Va$_{\mathrm{Ga}}$ in GaAs (gallium arsenide) (charge -1, spin 1, about C3v symmetry, nucleus: As with 4 Ga at 2.45 to 2.48 Å, 4.13 Å from the atom with the most spin, mean of 6 alike) was studied in DD-PBE0 on HSE06 geometries (remark: probably depends on the cell's size; the isotropic part lacks core polarization), where its ⁷⁵As isotropic hyperfine coupling constant a$_{iso}$ equals 6.21 MHz and its ⁷⁵As anisotropic HFCC (A∥ − A$_{iso}$)/2 equals 8.44 MHz.